crystal  symmetry  method  result
C2H7N3S  P21/c  r2SCAN+rVV10  C 2p orbital occupancy per atom 2.5; DOS-weighted average of E − E_VBM over occupied C 2p states -5.53 eV; H 1s orbital occupancy per atom 0.5; DOS-weighted average of E − E_VBM over occupied H 1s states -6.42 eV; N 2p orbital occupancy per atom 3.6; DOS-weighted average of E − E_VBM over occupied N 2p states -5.28 eV
CsTlGeTe3  P-1  r2SCAN+rVV10  Cs 5p orbital occupancy per atom 6.0; DOS-weighted average of E − E_VBM over occupied Cs 5p states -8.35 eV; Tl 6s orbital occupancy per atom 1.9; DOS-weighted average of E − E_VBM over occupied Tl 6s states -4.58 eV; Tl 6p orbital occupancy per atom 1.2; Ge 4s orbital occupancy per atom 1.4
Ti8Bi2Te  C2/m  r²SCAN  Ti 3d orbital occupancy per atom 3.0; band center ε_3d − E_F of occupied Ti states -1.41 eV; Bi 6s orbital occupancy per atom 1.6; band center ε_6s − E_F of occupied Bi states -12.08 eV; Bi 6p orbital occupancy per atom 3.7; band center ε_6p − E_F of occupied Bi states -3.96 eV
RbSnBrCl2  P21/m  r2SCAN+rVV10  Rb 4p orbital occupancy per atom 6.0; DOS-weighted average of E − E_VBM over occupied Rb 4p states -9.53 eV; Sn 5s orbital occupancy per atom 1.8; DOS-weighted average of E − E_VBM over occupied Sn 5s states -4.67 eV; Sn 5p orbital occupancy per atom 1.6; Br 4p orbital occupancy per atom 5.5
α-Ti6Sn5  -  r²SCAN  Ti 3d orbital occupancy per atom 3.0; band center ε_3d − E_F of occupied Ti states -1.35 eV; Sn 5s orbital occupancy per atom 1.4; band center ε_5s − E_F of occupied Sn states -7.65 eV; Sn 5p orbital occupancy per atom 3.0; band center ε_5p − E_F of occupied Sn states -2.86 eV
La3Al2Ge2  Immm  r²SCAN  Ge 4s orbital occupancy per atom 1.3; band center ε_4s − E_F of occupied Ge states -8.56 eV; Ge 4p orbital occupancy per atom 3.0; band center ε_4p − E_F of occupied Ge states -2.28 eV
MoRh4Ir  Cmmm  r²SCAN  Mo 4d orbital occupancy per atom 5.0; band center ε_4d − E_F of occupied Mo states -3.59 eV; Rh 4d orbital occupancy per atom 8.2; band center ε_4d − E_F of occupied Rh states -3.08 eV; Ir 5d orbital occupancy per atom 7.8; band center ε_5d − E_F of occupied Ir states -3.89 eV
Y3Mg3Au2Ga  P-62m  r²SCAN  Ga 4p orbital occupancy per atom 3.4; band center ε_4p − E_F of occupied Ga states -2.09 eV
Eu2Si  Pnma  r²SCAN  Eu 5d orbital occupancy per atom 1.5; band center ε_5d − E_F of occupied Eu states -2.06 eV; Eu 4f orbital occupancy per atom 6.8; band center ε_4f − E_F of occupied Eu states -0.43 eV; Si 3p orbital occupancy per atom 3.0; band center ε_3p − E_F of occupied Si states -1.53 eV
Pu2Al3Ge  R-3m  r²SCAN  Pu 6d orbital occupancy per atom 2.5; band center ε_6d − E_F of occupied Pu states -2.88 eV; Pu 5f orbital occupancy per atom 5.5; band center ε_5f − E_F of occupied Pu states -1.06 eV; Al 3p orbital occupancy per atom 1.9; band center ε_3p − E_F of occupied Al states -3.45 eV
Pd5PbSb  P4/mmm  r²SCAN  Pd 4d orbital occupancy per atom 9.4; band center ε_4d − E_F of occupied Pd states -3.20 eV; Pb 6s orbital occupancy per atom 1.6; band center ε_6s − E_F of occupied Pb states -9.22 eV; Pb 6p orbital occupancy per atom 2.5; band center ε_6p − E_F of occupied Pb states -4.05 eV
C20H30Cl2O2P2Pt  P-1  r2SCAN+rVV10  Pt 5d orbital occupancy per atom 8.8; DOS-weighted average of E − E_VBM over occupied Pt 5d states -1.79 eV; H 1s orbital occupancy per atom 0.6; DOS-weighted average of E − E_VBM over occupied H 1s states -4.85 eV; C 2p orbital occupancy per atom 3.0; DOS-weighted average of E − E_VBM over occupied C 2p states -4.35 eV
CsCu3MnSe4  P21/m  r²SCAN  Cs 5p orbital occupancy per atom 6.0; band center ε_5p − E_F of occupied Cs states -8.35 eV; Cu 3d orbital occupancy per atom 9.7; band center ε_3d − E_F of occupied Cu states -2.43 eV; Mn 3d orbital occupancy per atom 5.4; band center ε_3d − E_F of occupied Mn states -2.84 eV
Ba2PtAgN  P4/mmm  r2SCAN+rVV10  N 2p orbital occupancy per atom 4.3; band center ε_2p − E_F of occupied N states -4.59 eV
Rb2LiPbCl5  Cmc21  r2SCAN+rVV10  Rb 4p orbital occupancy per atom 6.0; DOS-weighted average of E − E_VBM over occupied Rb 4p states -8.63 eV; Pb 6s orbital occupancy per atom 2.0; DOS-weighted average of E − E_VBM over occupied Pb 6s states -5.79 eV; Pb 6p orbital occupancy per atom 1.3; Cl 3p orbital occupancy per atom 5.7
Cd3Te2Se  Cc  r2SCAN+rVV10  Se 4p orbital occupancy per atom 5.2; DOS-weighted average of E − E_VBM over occupied Se 4p states -2.35 eV
TlAg2MnCl6  P1  r2SCAN+U+rVV10  Tl 6s orbital occupancy per atom 2.0; band center ε_6s − E_F of occupied Tl states -3.44 eV; Tl 6p orbital occupancy per atom 0.8; Ag 4d orbital occupancy per atom 9.7; band center ε_4d − E_F of occupied Ag states -2.82 eV; Mn 3d orbital occupancy per atom 5.2
La3Ru4P4  Immm  r²SCAN  P 3p orbital occupancy per atom 3.4; band center ε_3p − E_F of occupied P states -4.34 eV
Pd4Cu  I4/mmm  r²SCAN  Pd 4d orbital occupancy per atom 9.3; band center ε_4d − E_F of occupied Pd states -2.53 eV; Cu 3d orbital occupancy per atom 9.7; band center ε_3d − E_F of occupied Cu states -2.14 eV
Mo3Fe8Ru  P3m1  r²SCAN  Mo 4d orbital occupancy per atom 5.3; band center ε_4d − E_F of occupied Mo states -2.51 eV; Fe 3d orbital occupancy per atom 6.7; band center ε_3d − E_F of occupied Fe states -2.80 eV; Ru 4d orbital occupancy per atom 7.3; band center ε_4d − E_F of occupied Ru states -2.63 eV
C5H5AlBr3N  P21/c  r2SCAN+rVV10  N 2p orbital occupancy per atom 3.6; DOS-weighted average of E − E_VBM over occupied N 2p states -4.95 eV; H 1s orbital occupancy per atom 0.7; DOS-weighted average of E − E_VBM over occupied H 1s states -5.40 eV; Al 3p orbital occupancy per atom 1.0; DOS-weighted average of E − E_VBM over occupied Al 3p states -2.28 eV
TiFeP  P-62m  r²SCAN  Ti 3d orbital occupancy per atom 3.1; band center ε_3d − E_F of occupied Ti states -2.74 eV; Fe 3d orbital occupancy per atom 6.9; band center ε_3d − E_F of occupied Fe states -2.56 eV; P 3p orbital occupancy per atom 3.9; band center ε_3p − E_F of occupied P states -5.27 eV
C12H8Br2GeN2  C2/c  r2SCAN+rVV10  Ge 4p orbital occupancy per atom 1.5; DOS-weighted average of E − E_VBM over occupied Ge 4p states -2.92 eV; C 2p orbital occupancy per atom 2.6; DOS-weighted average of E − E_VBM over occupied C 2p states -5.52 eV; Br 4p orbital occupancy per atom 5.5; DOS-weighted average of E − E_VBM over occupied Br 4p states -1.26 eV
NiPtBi  P-3m1  r2SCAN+rVV10  Bi 6p orbital occupancy per atom 3.1; band center ε_6p − E_F of occupied Bi states -3.14 eV
Rb2TcI4Br2  C2/m  r2SCAN+rVV10  Rb 4p orbital occupancy per atom 6.0; DOS-weighted average of E − E_VBM over occupied Rb 4p states -10.08 eV; Tc 4d orbital occupancy per atom 5.5; DOS-weighted average of E − E_VBM over occupied Tc 4d states -2.93 eV; I 5p orbital occupancy per atom 5.4; DOS-weighted average of E − E_VBM over occupied I 5p states -1.60 eV
C11H19N4O4P  P-1  r2SCAN+rVV10  C 2p orbital occupancy per atom 2.8; DOS-weighted average of E − E_VBM over occupied C 2p states -4.66 eV; H 1s orbital occupancy per atom 0.6; DOS-weighted average of E − E_VBM over occupied H 1s states -5.35 eV; P 3p orbital occupancy per atom 1.1; DOS-weighted average of E − E_VBM over occupied P 3p states -5.73 eV
MgPd8  I4/mmm  r²SCAN  Pd 4d orbital occupancy per atom 9.3; band center ε_4d − E_F of occupied Pd states -2.50 eV
SrPd2Sn  Pnma  r²SCAN  Pd 4d orbital occupancy per atom 9.5; band center ε_4d − E_F of occupied Pd states -2.77 eV; Sn 5s orbital occupancy per atom 1.5; band center ε_5s − E_F of occupied Sn states -7.65 eV; Sn 5p orbital occupancy per atom 3.1; band center ε_5p − E_F of occupied Sn states -2.62 eV
MnGe2  I4/mcm  r²SCAN  Mn 3d orbital occupancy per atom 5.9; band center ε_3d − E_F of occupied Mn states -2.26 eV; Ge 4s orbital occupancy per atom 1.5; band center ε_4s − E_F of occupied Ge states -8.22 eV; Ge 4p orbital occupancy per atom 2.7; band center ε_4p − E_F of occupied Ge states -3.75 eV
Ca2La2Ir  P4/mmm  r²SCAN  La 5d orbital occupancy per atom 2.3; band center ε_5d − E_F of occupied La states -1.73 eV; La 4f orbital occupancy per atom 0.2; band center ε_4f − E_F of occupied La states -2.04 eV; Ir 5d orbital occupancy per atom 8.1; band center ε_5d − E_F of occupied Ir states -2.86 eV
Rh2S3  Pbcn  r²SCAN  Rh 4d orbital occupancy per atom 7.8; DOS-weighted average of E − E_VBM over occupied Rh 4d states -3.08 eV; S 3p orbital occupancy per atom 4.4; DOS-weighted average of E − E_VBM over occupied S 3p states -4.31 eV
Pd2PtAu8  C2/m  r²SCAN  Pd 4d orbital occupancy per atom 9.5; band center ε_4d − E_F of occupied Pd states -2.13 eV; Pt 5d orbital occupancy per atom 9.2; band center ε_5d − E_F of occupied Pt states -2.38 eV; Au 5d orbital occupancy per atom 9.7; band center ε_5d − E_F of occupied Au states -4.18 eV